AgLiTa2O6 (Cmmm), at 2 GPa / vdW-DF / hole mass (harmonic mean over directions) 0.895 m_e
InGaZnO4 (R3m), +2% biaxial strain in the (0001) plane, other dimensions held / GGA-PBE (remark: doubtful) / hole mass (harmonic mean over directions) 1.047 m_e
Na3AsSe3 (P213), +2.4% biaxial strain in the (001) plane / mBJ (remark: doubtful) / hole mass (harmonic mean over directions) 3.077 m_e
Li2P3 (C2/m) / PBE+D3(BJ) / hole mass (harmonic mean over directions) 0.749 m_e
ordered Ge0.25Si0.75O2 (C2/m), +1% biaxial strain in the (100) plane / GGA-PBE / hole mass (harmonic mean over directions) 1.277 m_e
ZrBr4 (P2/c), -1.5% biaxial strain in the (001) plane / LDA (remark: doubtful) / hole mass (harmonic mean over directions) 0.888 m_e
Mg3ScGaO6 (R3m) / GGA-PBE / hole mass (harmonic mean over directions) 1.248 m_e
ordered Si0.5Ge0.5O2 (Pmn21) / RPBE / hole mass (harmonic mean over directions) 1.349 m_e
Pb3ZrTi2O9 (Pm), +0.75% biaxial strain in the (001) plane / GGA-PBEsol (remark: doubtful) / hole mass (harmonic mean over directions) 0.524 m_e
Rb3NbO8 (I-42m), -1.5% biaxial strain in the (100) plane, other dimensions held / GGA-PBE (remark: doubtful) / hole mass (harmonic mean over directions) 4.413 m_e
K2NiF4-type Ca2SiO4 (I4/mmm), +2% biaxial strain in the (110) plane, other dimensions held / LDA (remark: doubtful) / hole mass (harmonic mean over directions) 1.085 m_e
GaAl2PAs2 (P3m1), +1.5% uniaxial strain along [0001], other dimensions held / r²SCAN / hole mass (harmonic mean over directions) 0.218 m_e / energy relative to the unstrained cell 2.453 meV/atom / uniaxial stress, positive in tension 2.363 GPa
CdSn3O4, two-dimensional (2D) nanosheet / PW91 (remark: doubtful) / hole mass (harmonic mean over directions) 3.957 m_e
LiCrC2O6 (R32) / LDA (remark: doubtful) / hole mass (harmonic mean over directions) 7.227 m_e
Sc2AlN3 (Immm), +1.5% biaxial strain in the (001) plane / LDA / hole mass (harmonic mean over directions) 0.433 m_e / energy relative to the unstrained cell 7.309 meV/atom / mean in-plane stress, positive in tension 7.592 GPa
ordered Mg0.8Zn0.2O (R-3m), +1.5% biaxial strain in the (10-10) plane / GGA-PBE / hole mass (harmonic mean over directions) 1.245 m_e / energy relative to the unstrained cell 4.358 meV/atom / mean in-plane stress, positive in tension 4.628 GPa